DFT-HSE06 run on Cs2Rb2Br3I (space group Cmmm) (remark: doubtful: it includes the strain energy of another functional's geometry) finished: mixing enthalpy with respect to Cmmm Rb4Br3I and Cmmm Cs4Br3I = 5.924 meV atom⁻¹